Relaxed structures from a DFT study of these cases:
- the C-H pair (interstitial C and interstitial H) in Co (Fm-3m); 108-site supercell
- interstitial C in Co (Fm-3m); 108-site supercell
- interstitial H in Co (Fm-3m); 108-site supercell

They can include metastable forms, forms that only their symmetry keeps from distorting, and reference structures, such as a clean host or a free molecule. Many lattices were held, and may come from another functional. Learned potentials proposed many of the starting structures, and made any amorphous part.

A supercell with H in place of Co (107 Co and 1 H atoms, net moment 190.7 μB), relaxed in r2SCAN:
108
Lattice="0 -10.5386 0 -10.5386 0 0 0 0 -10.5386" pbc="T T T"
Co -7.029 -10.536 -10.536
Co -3.509 -10.536 -10.536
Co 0 -10.519 -10.519
Co -8.802 -8.782 -10.519
Co -5.269 -8.782 -10.534
Co -1.737 -8.782 -10.519
Co -7.029 -7.029 -10.536
Co -3.509 -7.029 -10.536
Co 0 -7.045 -10.519
Co -8.785 -5.273 -10.536
Co -5.269 -5.274 -10.534
Co -1.753 -5.273 -10.536
Co -7.03 -3.513 -10.534
Co -3.509 -3.513 -10.534
Co 0 -3.513 -10.534
Co -8.785 -1.753 -10.536
Co -5.269 -1.752 -10.534
Co -1.753 -1.753 -10.536
Co -8.802 -10.519 -8.782
Co -5.269 -10.534 -8.782
Co -1.737 -10.519 -8.782
Co -7.031 -8.782 -8.782
Co -3.507 -8.782 -8.782
H 0 -8.782 -8.782
Co -8.802 -7.045 -8.782
Co -5.269 -7.03 -8.782
Co -1.737 -7.045 -8.782
Co -7.038 -5.282 -8.782
Co -3.5 -5.282 -8.782
Co 0 -5.275 -8.782
Co -8.787 -3.513 -8.782
Co -5.269 -3.513 -8.782
Co -1.752 -3.513 -8.782
Co 0 -1.751 -8.782
Co -7.038 -1.744 -8.782
Co -3.5 -1.744 -8.782
Co -7.029 -10.536 -7.029
Co -3.509 -10.536 -7.029
Co 0 -10.519 -7.045
Co -8.802 -8.782 -7.045
Co -5.269 -8.782 -7.03
Co -1.737 -8.782 -7.045
Co -7.029 -7.029 -7.029
Co -3.509 -7.029 -7.029
Co 0 -7.045 -7.045
Co -8.785 -5.273 -7.029
Co -5.269 -5.274 -7.03
Co -1.753 -5.273 -7.029
Co -7.03 -3.513 -7.03
Co -3.509 -3.513 -7.03
Co 0 -3.513 -7.03
Co -8.785 -1.753 -7.029
Co -5.269 -1.752 -7.03
Co -1.753 -1.753 -7.029
Co -8.785 -10.536 -5.273
Co -5.269 -10.534 -5.274
Co -1.753 -10.536 -5.273
Co -7.038 -8.782 -5.282
Co -3.5 -8.782 -5.282
Co 0 -8.782 -5.275
Co -8.785 -7.029 -5.273
Co -5.269 -7.03 -5.274
Co -1.753 -7.029 -5.273
Co -7.028 -5.272 -5.272
Co -3.51 -5.272 -5.272
Co 0 -5.282 -5.282
Co -8.787 -3.513 -5.274
Co -5.269 -3.513 -5.272
Co -1.752 -3.513 -5.274
Co -7.028 -1.754 -5.272
Co -3.51 -1.754 -5.272
Co 0 -1.744 -5.282
Co -7.03 -10.534 -3.513
Co -3.509 -10.534 -3.513
Co 0 -10.534 -3.513
Co -8.787 -8.782 -3.513
Co -5.269 -8.782 -3.513
Co -1.752 -8.782 -3.513
Co -7.03 -7.03 -3.513
Co -3.509 -7.03 -3.513
Co 0 -7.03 -3.513
Co -8.787 -5.274 -3.513
Co -5.269 -5.272 -3.513
Co -1.752 -5.274 -3.513
Co -7.029 -3.513 -3.513
Co -3.51 -3.513 -3.513
Co 0 -3.513 -3.513
Co -8.787 -1.752 -3.513
Co -5.269 -1.753 -3.513
Co -1.752 -1.752 -3.513
Co -8.785 -10.536 -1.753
Co -5.269 -10.534 -1.752
Co -1.753 -10.536 -1.753
Co 0 -8.782 -1.751
Co -8.785 -7.029 -1.753
Co -5.269 -7.03 -1.752
Co -1.753 -7.029 -1.753
Co -7.028 -5.272 -1.754
Co -3.51 -5.272 -1.754
Co -8.787 -3.513 -1.752
Co -5.269 -3.513 -1.753
Co -1.752 -3.513 -1.752
Co -7.028 -1.754 -1.754
Co -3.51 -1.754 -1.754
Co -7.038 -8.782 -1.744
Co -3.5 -8.782 -1.744
Co 0 -5.282 -1.744
Co 0 -1.744 -1.744

A supercell with H in place of Co (107 Co and 1 H atoms, net moment 190.8 μB), relaxed in r2SCAN:
108
Lattice="0 -10.5386 0 -10.5386 0 0 0 0 -10.5386" pbc="T T T"
Co 0 -10.525 -10.525
Co -8.796 -8.782 -10.525
Co -5.269 -8.782 -10.534
Co -1.743 -8.782 -10.525
Co 0 -7.04 -10.525
Co -5.269 -5.272 -10.536
Co -7.028 -3.513 -10.536
Co -3.51 -3.513 -10.536
Co 0 -3.513 -10.534
Co -5.269 -1.754 -10.536
Co -8.786 -10.535 -8.788
Co -5.269 -10.535 -8.784
Co -1.753 -10.535 -8.788
Co -7.039 -8.782 -8.786
Co -3.499 -8.782 -8.786
Co -8.786 -7.029 -8.788
Co -5.269 -7.03 -8.784
Co -1.753 -7.029 -8.788
Co -7.033 -5.277 -8.784
Co -3.505 -5.277 -8.784
Co 0 -5.283 -8.786
Co -8.786 -3.513 -8.784
Co -5.269 -3.513 -8.785
Co -1.753 -3.513 -8.784
Co -7.033 -1.749 -8.784
Co -3.505 -1.749 -8.784
Co 0 -1.743 -8.786
H 0 -8.782 -7.235
Co -8.76 -8.782 -7.039
Co -5.269 -8.782 -7.032
Co -1.778 -8.782 -7.039
Co -7.024 -7.024 -7.027
Co -3.515 -7.024 -7.027
Co 0 -7.004 -7.039
Co -8.78 -5.267 -7.027
Co -5.269 -5.271 -7.03
Co -1.759 -5.267 -7.027
Co -7.027 -3.513 -7.03
Co -3.511 -3.513 -7.03
Co 0 -3.513 -7.032
Co -8.78 -1.758 -7.027
Co -5.269 -1.755 -7.03
Co -1.759 -1.758 -7.027
Co -7.024 -0.002 -7.027
Co -3.515 -0.002 -7.027
Co 0 -0.022 -7.039
Co -5.269 -10.537 -5.27
Co -7.031 -8.782 -5.275
Co -3.507 -8.782 -5.275
Co 0 -8.782 -5.277
Co -8.778 -7.021 -5.268
Co -5.269 -7.027 -5.27
Co -1.761 -7.021 -5.268
Co -7.026 -5.269 -5.271
Co -3.513 -5.269 -5.271
Co 0 -5.275 -5.275
Co -8.784 -3.513 -5.27
Co -5.269 -3.513 -5.271
Co -1.755 -3.513 -5.27
Co -7.026 -1.756 -5.271
Co -3.513 -1.756 -5.271
Co 0 -1.751 -5.275
Co -8.778 -0.005 -5.268
Co -1.761 -0.005 -5.268
Co -7.027 -10.536 -3.51
Co -3.511 -10.536 -3.51
Co 0 -10.533 -3.512
Co -8.788 -8.782 -3.512
Co -5.269 -8.782 -3.511
Co -1.751 -8.782 -3.512
Co -7.027 -7.028 -3.51
Co -3.511 -7.028 -3.51
Co 0 -7.032 -3.512
Co -8.785 -5.271 -3.51
Co -5.269 -5.271 -3.512
Co -1.754 -5.271 -3.51
Co -7.027 -3.513 -3.512
Co -3.511 -3.513 -3.512
Co 0 -3.513 -3.511
Co -8.785 -1.755 -3.51
Co -5.269 -1.755 -3.512
Co -1.754 -1.755 -3.51
Co -5.269 -10.536 -1.753
Co -8.783 -7.026 -1.753
Co -5.269 -7.028 -1.753
Co -1.756 -7.026 -1.753
Co -7.026 -5.27 -1.755
Co -3.512 -5.27 -1.755
Co -8.785 -3.513 -1.753
Co -5.269 -3.513 -1.754
Co -1.754 -3.513 -1.753
Co -7.026 -1.756 -1.755
Co -3.512 -1.756 -1.755
Co -8.783 0.001 -1.753
Co -1.756 0.001 -1.753
Co -7.036 -8.782 -1.747
Co -3.503 -8.782 -1.747
Co 0 -8.782 -1.737
Co 0 -5.28 -1.747
Co 0 -1.746 -1.747
Co -7.026 -7.026 -0.001
Co -3.512 -7.026 -0.001
Co -8.783 -5.27 -0.001
Co -1.756 -5.27 -0.001
Co -8.783 -1.756 -0.001
Co -1.756 -1.756 -0.001
Co -7.026 0 -0.001
Co -3.512 0 -0.001

A supercell with H in place of Co (107 Co and 1 H atoms, net moment 190.3 μB), relaxed in r2SCAN:
108
Lattice="0 -10.5386 0 -10.5386 0 0 0 0 -10.5386" pbc="T T T"
Co -0.015 -10.535 -10.535
Co -8.785 -8.767 -10.535
Co -5.266 -8.782 -10.533
Co -1.756 -8.778 -10.53
Co -3.511 -7.025 -10.537
Co -0.005 -7.026 -10.53
Co -5.269 -5.272 -10.535
Co -1.757 -5.271 -10.537
Co -7.027 -3.514 -10.536
Co -3.51 -3.513 -10.535
Co 0 -3.516 -10.533
Co -5.268 -1.755 -10.536
H -9.896 -9.425 -9.425
Co -8.785 -10.535 -8.767
Co -5.266 -10.533 -8.782
Co -1.756 -10.53 -8.778
Co -7.03 -8.779 -8.779
Co -3.495 -8.781 -8.781
Co -8.79 -7.026 -8.778
Co -5.267 -7.03 -8.783
Co -1.745 -7.038 -8.78
Co -7.033 -5.278 -8.782
Co -3.504 -5.278 -8.781
Co -0.001 -5.287 -8.781
Co -8.787 -3.516 -8.782
Co -5.27 -3.512 -8.781
Co -1.752 -3.515 -8.783
Co -0.003 -1.752 -8.779
Co -7.034 -1.748 -8.783
Co -3.504 -1.749 -8.782
Co -3.511 -10.537 -7.025
Co -0.005 -10.53 -7.026
Co -8.79 -8.778 -7.026
Co -5.267 -8.783 -7.03
Co -1.745 -8.78 -7.038
Co -7.026 -7.025 -7.025
Co -3.512 -7.026 -7.026
Co -0.002 -7.038 -7.038
Co -8.783 -5.271 -7.025
Co -5.269 -5.272 -7.029
Co -1.756 -5.27 -7.026
Co -7.029 -3.514 -7.029
Co -3.51 -3.513 -7.029
Co 0.001 -3.515 -7.03
Co -8.783 -1.754 -7.029
Co -5.268 -1.754 -7.029
Co -1.757 -1.756 -7.025
Co -7.028 0.001 -7.029
Co -5.269 -10.535 -5.272
Co -1.757 -10.537 -5.271
Co -7.033 -8.782 -5.278
Co -3.504 -8.781 -5.278
Co -0.001 -8.781 -5.287
Co -8.783 -7.025 -5.271
Co -5.269 -7.029 -5.272
Co -1.756 -7.026 -5.27
Co -7.027 -5.27 -5.27
Co -3.512 -5.27 -5.27
Co -0.001 -5.278 -5.278
Co -8.785 -3.513 -5.272
Co -5.27 -3.512 -5.271
Co -1.753 -3.513 -5.272
Co -7.027 -1.755 -5.271
Co -3.512 -1.755 -5.27
Co 0 -1.749 -5.278
Co -8.782 0 -5.271
Co -7.027 -10.536 -3.514
Co -3.51 -10.535 -3.513
Co 0 -10.533 -3.516
Co -8.787 -8.782 -3.516
Co -5.27 -8.781 -3.512
Co -1.752 -8.783 -3.515
Co -7.029 -7.029 -3.514
Co -3.51 -7.029 -3.513
Co 0.001 -7.03 -3.515
Co -8.785 -5.272 -3.513
Co -5.27 -5.271 -3.512
Co -1.753 -5.272 -3.513
Co -7.028 -3.513 -3.513
Co -3.511 -3.512 -3.512
Co -0.001 -3.512 -3.512
Co -8.785 -1.755 -3.514
Co -5.269 -1.754 -3.513
Co -1.753 -1.754 -3.514
Co -5.268 -10.536 -1.755
Co -0.003 -8.779 -1.752
Co -8.783 -7.029 -1.754
Co -5.268 -7.029 -1.754
Co -1.757 -7.025 -1.756
Co -7.027 -5.271 -1.755
Co -3.512 -5.27 -1.755
Co -8.785 -3.514 -1.755
Co -5.269 -3.513 -1.754
Co -1.753 -3.514 -1.754
Co -7.028 -1.754 -1.754
Co -3.511 -1.755 -1.755
Co -8.783 0.001 -1.759
Co -1.753 0.001 -1.754
Co -7.034 -8.783 -1.748
Co -3.504 -8.782 -1.749
Co 0 -5.278 -1.749
Co 0.001 -1.748 -1.748
Co -7.028 -7.029 0.001
Co -8.782 -5.271 0
Co -8.783 -1.759 0.001
Co -1.753 -1.754 0.001
Co -7.024 0.001 0.001
Co -3.511 0 0

A supercell with interstitial H (108 Co and 1 H atoms, net moment 192.7 μB), relaxed in r2SCAN:
109
Lattice="0 -10.5386 0 -10.5386 0 0 0 0 -10.5386" pbc="T T T"
Co -10.534 -8.782 -8.787
Co -7.03 -8.782 -8.787
Co -3.513 -8.782 -8.825
Co -8.782 -7.023 -8.785
Co -5.275 -7.02 -8.788
Co -1.75 -7.02 -8.788
Co -10.536 -5.267 -8.784
Co -7.028 -5.267 -8.784
Co -3.513 -5.265 -8.787
Co -8.782 -3.513 -8.785
Co -5.272 -3.513 -8.785
Co -1.754 -3.513 -8.785
Co -10.536 -1.759 -8.784
Co -7.028 -1.759 -8.784
Co -3.513 -1.761 -8.787
Co -8.782 -0.003 -8.785
Co -5.275 -0.006 -8.788
Co -1.75 -0.006 -8.788
Co -8.782 -8.782 -7.026
Co -5.313 -8.782 -7.026
H -3.513 -8.782 -7.026
Co -1.713 -8.782 -7.026
Co -10.534 -7.021 -7.026
Co -7.03 -7.021 -7.026
Co -3.513 -6.982 -7.026
Co -8.782 -5.266 -7.026
Co -5.274 -5.265 -7.026
Co -1.752 -5.265 -7.026
Co -10.536 -3.513 -7.026
Co -7.029 -3.513 -7.026
Co -3.513 -3.513 -7.026
Co -8.782 -1.759 -7.026
Co -5.274 -1.761 -7.026
Co -1.752 -1.761 -7.026
Co -10.534 -0.005 -7.026
Co -7.03 -0.005 -7.026
Co -3.513 -0.043 -7.026
Co -10.534 -8.782 -5.265
Co -7.03 -8.782 -5.265
Co -8.782 -7.023 -5.267
Co -5.275 -7.02 -5.263
Co -1.75 -7.02 -5.263
Co -10.536 -5.267 -5.268
Co -7.028 -5.267 -5.268
Co -3.513 -5.265 -5.265
Co -8.782 -3.513 -5.267
Co -5.272 -3.513 -5.267
Co -1.754 -3.513 -5.267
Co -10.536 -1.759 -5.268
Co -7.028 -1.759 -5.268
Co -3.513 -1.761 -5.265
Co -8.782 -0.003 -5.267
Co -5.275 -0.006 -5.263
Co -1.75 -0.006 -5.263
Co -3.513 -8.782 -5.226
Co -8.782 -8.782 -3.51
Co -5.274 -8.782 -3.508
Co -1.752 -8.782 -3.508
Co -10.536 -7.024 -3.511
Co -7.028 -7.024 -3.511
Co -3.513 -7.021 -3.508
Co -8.782 -5.268 -3.511
Co -5.271 -5.267 -3.511
Co -1.755 -5.267 -3.511
Co -10.537 -3.513 -3.511
Co -7.027 -3.513 -3.511
Co -3.513 -3.513 -3.51
Co -8.782 -1.758 -3.511
Co -5.271 -1.759 -3.511
Co -1.755 -1.759 -3.511
Co -10.536 -0.002 -3.511
Co -7.028 -0.002 -3.511
Co -3.513 -0.005 -3.508
Co -10.536 -8.782 -1.756
Co -7.029 -8.782 -1.756
Co -3.513 -8.782 -1.756
Co -8.782 -7.023 -1.756
Co -5.272 -7.023 -1.756
Co -1.754 -7.023 -1.756
Co -10.537 -5.268 -1.756
Co -7.027 -5.268 -1.756
Co -3.513 -5.266 -1.756
Co -8.782 -3.513 -1.756
Co -5.272 -3.513 -1.756
Co -1.754 -3.513 -1.756
Co -10.537 -1.758 -1.756
Co -7.027 -1.758 -1.756
Co -3.513 -1.759 -1.756
Co -8.782 -0.003 -1.756
Co -5.272 -0.003 -1.756
Co -1.754 -0.003 -1.756
Co -8.782 -8.782 -0.003
Co -5.274 -8.782 -0.005
Co -1.752 -8.782 -0.005
Co -10.536 -7.024 -0.002
Co -7.028 -7.024 -0.002
Co -3.513 -7.021 -0.005
Co -8.782 -5.268 -0.002
Co -5.271 -5.267 -0.002
Co -1.755 -5.267 -0.002
Co -10.537 -3.513 -0.002
Co -7.027 -3.513 -0.002
Co -3.513 -3.513 -0.003
Co -8.782 -1.758 -0.002
Co -5.271 -1.759 -0.002
Co -1.755 -1.759 -0.002
Co -10.536 -0.002 -0.002
Co -7.028 -0.002 -0.002
Co -3.513 -0.005 -0.005

A supercell with interstitial H (108 Co and 1 H atoms, net moment 191.9 μB), relaxed in r2SCAN:
109
Lattice="0 -10.5386 0 -10.5386 0 0 0 0 -10.5386" pbc="T T T"
H -6.147 -0.878 -9.66
Co -8.792 -10.533 -8.777
Co -1.755 -10.537 -8.781
Co -7.031 -8.772 -8.777
Co -3.503 -8.772 -8.779
Co -0.002 -8.779 -8.781
Co -8.785 -7.024 -8.781
Co -5.268 -7.024 -8.781
Co -1.754 -7.023 -8.78
Co -7.027 -5.271 -8.781
Co -3.51 -5.271 -8.781
Co -0.003 -5.272 -8.78
Co -8.792 -3.523 -8.779
Co -5.264 -3.523 -8.777
Co -1.755 -3.516 -8.781
Co -3.503 -1.762 -8.777
Co -0.002 -1.758 -8.781
Co -5.215 -10.484 -8.728
Co -7.08 -1.811 -8.728
Co -7.031 -10.533 -7.016
Co -3.503 -10.535 -7.016
Co -0.002 -10.537 -7.022
Co -8.784 -8.78 -7.023
Co -5.266 -8.772 -7.016
Co -1.753 -8.779 -7.023
Co -7.027 -7.024 -7.022
Co -3.51 -7.023 -7.023
Co -0.001 -7.025 -7.023
Co -8.785 -5.272 -7.023
Co -5.268 -5.271 -7.022
Co -1.756 -5.27 -7.023
Co -7.029 -3.523 -7.016
Co -3.511 -3.515 -7.023
Co -0.003 -3.516 -7.023
Co -8.792 -1.76 -7.016
Co -5.264 -1.762 -7.016
Co -1.755 -1.758 -7.022
Co -8.785 -10.537 -5.268
Co -5.268 -10.537 -5.268
Co -1.754 -10.537 -5.266
Co -7.027 -8.779 -5.268
Co -3.51 -8.779 -5.266
Co -0.001 -8.78 -5.268
Co -8.784 -7.025 -5.268
Co -5.268 -7.023 -5.266
Co -1.755 -7.025 -5.268
Co -7.027 -5.272 -5.266
Co -3.511 -5.27 -5.268
Co -0.001 -5.27 -5.268
Co -8.785 -3.516 -5.266
Co -5.268 -3.516 -5.268
Co -1.756 -3.515 -5.268
Co -7.027 -1.758 -5.268
Co -3.51 -1.758 -5.268
Co -0.003 -1.758 -5.266
Co -7.027 -10.537 -3.515
Co -3.51 -10.537 -3.514
Co -0.003 -10.537 -3.516
Co -8.785 -8.779 -3.516
Co -5.268 -8.779 -3.514
Co -1.756 -8.78 -3.514
Co -7.027 -7.023 -3.516
Co -3.511 -7.025 -3.514
Co -0.001 -7.025 -3.514
Co -8.784 -5.27 -3.514
Co -5.268 -5.272 -3.516
Co -1.755 -5.27 -3.514
Co -7.027 -3.516 -3.514
Co -3.51 -3.516 -3.516
Co -0.001 -3.515 -3.514
Co -8.785 -1.758 -3.514
Co -5.268 -1.758 -3.515
Co -1.754 -1.758 -3.516
Co -8.792 -10.535 -1.766
Co -5.264 -10.533 -1.766
Co -1.755 -10.537 -1.76
Co -7.029 -8.772 -1.766
Co -3.511 -8.78 -1.759
Co -0.003 -8.779 -1.759
Co -8.785 -7.023 -1.759
Co -5.268 -7.024 -1.76
Co -1.756 -7.025 -1.759
Co -7.027 -5.271 -1.76
Co -3.51 -5.272 -1.759
Co -0.001 -5.27 -1.759
Co -8.784 -3.515 -1.759
Co -5.266 -3.523 -1.766
Co -1.753 -3.516 -1.759
Co -7.031 -1.762 -1.766
Co -3.503 -1.76 -1.766
Co -0.002 -1.758 -1.76
Co -7.08 -10.484 -0.054
Co -5.215 -1.811 -0.054
Co -3.503 -10.533 -0.006
Co -0.002 -10.537 -0.001
Co -8.792 -8.772 -0.003
Co -5.264 -8.772 -0.006
Co -1.755 -8.779 -0.001
Co -7.027 -7.024 -0.001
Co -3.51 -7.024 -0.001
Co -0.003 -7.023 -0.002
Co -8.785 -5.271 -0.001
Co -5.268 -5.271 -0.001
Co -1.754 -5.272 -0.002
Co -7.031 -3.523 -0.006
Co -3.503 -3.523 -0.003
Co -0.002 -3.516 -0.001
Co -8.792 -1.762 -0.006
Co -1.755 -1.758 -0.001

A supercell with interstitial C and interstitial H (1 C, 108 Co and 1 H atoms, net moment 190.6 μB), relaxed in r2SCAN:
110
Lattice="0 -10.5386 0 -10.5386 0 0 0 0 -10.5386" pbc="T T T"
Co -8.796 -10.525 -8.787
Co -1.745 -10.525 -8.784
Co -5.263 -10.425 -8.788
Co -7.037 -8.768 -8.786
Co -3.5 -8.77 -8.784
Co -0.001 -8.773 -8.784
Co -8.793 -7.026 -8.785
Co -5.267 -7.026 -8.784
Co -1.747 -7.026 -8.786
Co -7.037 -5.283 -8.786
Co -3.5 -5.281 -8.784
Co -0.001 -5.279 -8.784
Co -5.263 -3.626 -8.788
Co -8.796 -3.526 -8.787
Co -1.745 -3.526 -8.784
Co -7.118 -1.756 -8.809
C -5.25 -1.756 -8.801
Co -3.397 -1.756 -8.779
Co -0.005 -1.756 -8.787
Co -7.046 -10.47 -7.006
Co -3.494 -10.519 -7.009
Co -0.004 -10.531 -7.022
Co -8.792 -8.772 -7.022
Co -5.265 -8.768 -7.015
Co -1.754 -8.777 -7.024
Co -7.029 -7.026 -7.022
Co -3.507 -7.026 -7.024
Co -0.005 -7.026 -7.019
Co -8.792 -5.28 -7.022
Co -5.265 -5.283 -7.015
Co -1.754 -5.274 -7.024
Co -7.046 -3.581 -7.006
Co -3.494 -3.532 -7.009
Co -0.004 -3.52 -7.022
Co -8.832 -1.756 -7.018
H -7.044 -1.756 -7.008
Co -1.744 -1.756 -7.014
Co -5.242 -1.756 -6.933
Co -8.791 -10.53 -5.26
Co -5.265 -10.525 -5.256
Co -1.753 -10.533 -5.265
Co -7.029 -8.772 -5.26
Co -3.509 -8.777 -5.265
Co -0.003 -8.778 -5.265
Co -8.788 -7.026 -5.263
Co -5.267 -7.026 -5.259
Co -1.755 -7.026 -5.266
Co -7.029 -5.28 -5.26
Co -3.509 -5.274 -5.265
Co -0.003 -5.273 -5.265
Co -8.791 -3.521 -5.26
Co -5.265 -3.526 -5.256
Co -1.753 -3.518 -5.265
Co -3.5 -1.756 -5.258
Co -0.004 -1.756 -5.256
Co -7.034 -1.756 -5.219
Co -7.029 -10.531 -3.509
Co -3.508 -10.535 -3.512
Co -0.002 -10.531 -3.511
Co -8.786 -8.778 -3.51
Co -5.268 -8.773 -3.512
Co -1.754 -8.779 -3.512
Co -7.032 -7.026 -3.508
Co -3.505 -7.026 -3.512
Co -0.002 -7.026 -3.511
Co -8.786 -5.273 -3.51
Co -5.268 -5.279 -3.512
Co -1.754 -5.272 -3.512
Co -7.029 -3.52 -3.509
Co -3.508 -3.517 -3.512
Co -0.002 -3.52 -3.511
Co -8.795 -1.756 -3.508
Co -5.265 -1.756 -3.508
Co -1.749 -1.756 -3.511
Co -8.787 -10.533 -1.76
Co -5.267 -10.525 -1.768
Co -1.752 -10.535 -1.761
Co -7.027 -8.777 -1.759
Co -3.508 -8.779 -1.76
Co -0.001 -8.779 -1.758
Co -8.786 -7.026 -1.758
Co -5.266 -7.026 -1.766
Co -1.754 -7.026 -1.759
Co -7.027 -5.274 -1.759
Co -3.508 -5.273 -1.76
Co -0.001 -5.272 -1.758
Co -8.787 -3.518 -1.76
Co -5.267 -3.526 -1.768
Co -1.752 -3.517 -1.761
Co -7.038 -1.756 -1.769
Co -3.5 -1.756 -1.766
Co -0.002 -1.756 -1.764
Co -5.272 -1.756 -0.116
Co -7.042 -10.519 -0.019
Co -3.495 -10.521 -0.018
Co -0.001 -10.535 -0.005
Co -8.786 -8.777 -0.004
Co -5.267 -8.77 -0.013
Co -1.753 -8.779 -0.005
Co -7.028 -7.026 -0.006
Co -3.508 -7.026 -0.005
Co -0.001 -7.026 -0.007
Co -8.786 -5.274 -0.004
Co -5.267 -5.281 -0.013
Co -1.753 -5.273 -0.005
Co -7.042 -3.532 -0.019
Co -3.495 -3.53 -0.018
Co -0.001 -3.517 -0.005
Co -8.793 -1.756 -0.013
Co -1.746 -1.756 -0.013

A supercell with interstitial C and interstitial H (1 C, 108 Co and 1 H atoms, net moment 190 μB), relaxed in r2SCAN:
110
Lattice="0 -10.5386 0 -10.5386 0 0 0 0 -10.5386" pbc="T T T"
Co -8.795 -10.53 -8.782
Co -1.743 -10.53 -8.782
Co -5.269 -10.419 -8.782
Co -7.045 -8.777 -8.782
Co -3.493 -8.777 -8.782
Co 0 -8.778 -8.782
Co -5.269 -7.085 -8.782
Co -8.794 -7.03 -8.782
Co -1.744 -7.03 -8.782
Co -7.078 -5.276 -8.782
H -5.269 -5.29 -8.782
Co -3.461 -5.276 -8.782
Co 0 -5.278 -8.782
Co -5.269 -3.575 -8.782
Co -8.795 -3.521 -8.782
Co -1.744 -3.521 -8.782
Co -7.135 -1.757 -8.782
Co -3.403 -1.757 -8.782
Co 0 -1.754 -8.782
C -5.269 -1.733 -8.782
Co -7.044 -10.524 -7.007
Co -3.494 -10.524 -7.007
Co 0 -10.535 -7.02
Co -8.788 -8.781 -7.021
Co -5.269 -8.777 -7.006
Co -1.751 -8.781 -7.021
Co -7.034 -7.033 -7.017
Co -3.505 -7.033 -7.017
Co 0 -7.028 -7.017
Co -8.79 -5.274 -7.019
Co -5.269 -5.276 -6.973
Co -1.749 -5.274 -7.019
Co -7.049 -3.524 -7.002
Co -3.489 -3.524 -7.002
Co 0 -3.514 -7.021
Co -8.795 -1.754 -7.013
Co -1.743 -1.754 -7.013
Co -5.269 -1.757 -6.916
Co -8.787 -10.534 -5.265
Co -5.269 -10.53 -5.256
Co -1.752 -10.534 -5.265
Co -7.03 -8.781 -5.264
Co -3.508 -8.781 -5.264
Co 0 -8.779 -5.265
Co -8.786 -7.026 -5.265
Co -5.269 -7.03 -5.257
Co -1.752 -7.026 -5.265
Co -7.033 -5.274 -5.262
Co -3.506 -5.274 -5.262
Co 0 -5.269 -5.265
Co -8.787 -3.513 -5.264
Co -5.269 -3.521 -5.257
Co -1.751 -3.513 -5.264
Co -7.038 -1.754 -5.256
Co -3.5 -1.754 -5.256
Co 0 -1.753 -5.26
Co -7.031 -10.535 -3.513
Co -3.507 -10.535 -3.513
Co 0 -10.53 -3.513
Co -8.786 -8.779 -3.513
Co -5.269 -8.778 -3.513
Co -1.752 -8.779 -3.513
Co -7.034 -7.028 -3.513
Co -3.505 -7.028 -3.513
Co 0 -7.024 -3.513
Co -8.787 -5.269 -3.513
Co -5.269 -5.278 -3.513
Co -1.752 -5.269 -3.513
Co -7.03 -3.514 -3.513
Co -3.508 -3.514 -3.513
Co 0 -3.514 -3.513
Co -8.792 -1.753 -3.513
Co -5.269 -1.754 -3.513
Co -1.747 -1.753 -3.513
Co -8.787 -10.534 -1.761
Co -5.269 -10.53 -1.77
Co -1.752 -10.534 -1.761
Co -7.03 -8.781 -1.762
Co -3.508 -8.781 -1.762
Co 0 -8.779 -1.761
Co -8.786 -7.026 -1.76
Co -5.269 -7.03 -1.769
Co -1.752 -7.026 -1.76
Co -7.033 -5.274 -1.764
Co -3.506 -5.274 -1.764
Co 0 -5.269 -1.761
Co -8.787 -3.513 -1.761
Co -5.269 -3.521 -1.769
Co -1.751 -3.513 -1.761
Co -7.038 -1.754 -1.77
Co -3.5 -1.754 -1.77
Co 0 -1.753 -1.766
Co -5.269 -5.276 -0.052
Co -5.269 -1.757 -0.11
Co -7.044 -10.524 -0.019
Co -3.494 -10.524 -0.019
Co 0 -10.535 -0.006
Co -8.788 -8.781 -0.005
Co -5.269 -8.777 -0.02
Co -1.751 -8.781 -0.005
Co -7.034 -7.033 -0.008
Co -3.505 -7.033 -0.008
Co 0 -7.028 -0.008
Co -8.79 -5.274 -0.007
Co -1.749 -5.274 -0.007
Co -7.049 -3.524 -0.024
Co -3.489 -3.524 -0.024
Co 0 -3.514 -0.005
Co -8.795 -1.754 -0.013
Co -1.743 -1.754 -0.013
